{"compound": "Se_Ge at the a-Ti0.33(Si,Ge)0.67/Si0.5Ge0.5 contact (plane 5, site 3, 1 Ge + 3 Si neighbours, sample 4)", "method": "r²SCAN (our DFT code, on VASP's structure, cells: 2)", "E_seg (bulk → site) [eV]": -0.23, "change in n-type Schottky barrier height [eV]": -0.624}
{"compound": "P substituting for Si in plane 5 (site 1, 4 Si neighbors) at the a-Ti0.33Si0.67/Si interface, sample 1", "method": "a tunnelling model on r²SCAN (VASP, relaxed, k points: 4)", "log₁₀ of the contact resistance-area product in Ω·cm²": -9.54}
{"compound": "a Σ5(210) grain boundary in Cu with C in hole 2, in a 2-fold cell", "method": "HSE06 (our DFT code, on a learned potential's structure, coarse mesh)", "segregation energy per defect [eV]": -0.79, "GB energy [J/m^2]": 0.41}
{"compound": "Ga replacing Si in atomic plane 1 of the interface between amorphous Ti0.50Si0.50 and Si (site 5, coordinated to 2 Ti and 3 Si, wide sample 9)", "method": "HSE06 (VASP, unrelaxed)", "E_seg (bulk → site) [eV]": -1.29, "change in n-type Schottky barrier height [eV]": 0.088}
{"compound": "arsenic impurity replacing the silicon atom at site 1 (surrounded by 4 Si) in atomic layer 3 of sample 23 of an amorphous Ti0.50(Si,Ge)0.50 contact to Si0.5Ge0.5", "method": "r²SCAN (our DFT code, on VASP's structure, k points: 4)", "E_seg (bulk → site) [eV]": -0.62, "change in n-type Schottky barrier height [eV]": -0.590}
{"compound": "Mo Σ5(310) GB with interstitial C (site 1) in a 2× supercell", "method": "r2SCAN", "segregation energy per defect [eV]": -2.54, "GB energy [J/m^2]": 0.54, "grain-boundary free volume [angstrom]": 0.351, "specific GB resistivity γ [fΩ m²]": 1.007}
{"compound": "Al_Si at the a-Ti0.50Si0.50/Si contact (sample 23, plane 1, site 1, neighbours: 1 Ti, 4 Si)", "method": "HSE06 (VASP, unrelaxed, k points: 2)", "E_seg (bulk → site) [eV]": -1.14, "change in n-type Schottky barrier height [eV]": 0.227}
{"compound": "a Σ3(111) grain boundary in Mo with its roomy atom taken out", "method": "r²SCAN (VASP, on a learned potential's structure, cutoff ev: 450, mesh ang: 32, semicore: True)", "segregation energy per defect [eV]": -3.01}
{"compound": "sample 17 of the junction between amorphous Ti0.50(Si,Ge)0.50 and the underlying Si0.5Ge0.5 with one P atom in an interstice of the film (site 3, coordination shell of 2 Ti, 2 Ge and 2 Si)", "method": "r²SCAN (VASP, unrelaxed)", "E_seg (bulk → site) [eV]": -0.18, "change in n-type Schottky barrier height [eV]": 0.034}
{"compound": "In substituting for Si in plane 4 (site 1, 4 Si neighbors) at the a-Ti0.50Si0.50/Si interface, sample 11", "method": "a tunnelling model on r²SCAN (VASP, relaxed)", "log₁₀ of the contact resistance-area product in Ω·cm²": -9.22}
{"compound": "O/Ni(111) after exposure to 30 L of O2 at 400 K", "method": "BEEF-vdW (VASP)", "differential O adsorption energy at the final coverage [eV]": -2.17, "average adsorption energy E_ads per oxygen adatom [eV]": -2.20}
{"compound": "O on Ru(0001) under -3% strain", "method": "the mean of r²SCAN and BEEF-vdW", "adsorption energy E_ads of O at 1/4 monolayer [eV]": -2.66, "surface–subsurface layer swap energy with adsorbed O [eV per atom]": 0.00}